GaAs in R-3m, (0001) surface, 6.7 Å film / PBE0@PBE / calculated Eg^dir: 2.716 eV [observed: bulk GaAs (F-43m): band gap 1.43 eV (bulk)]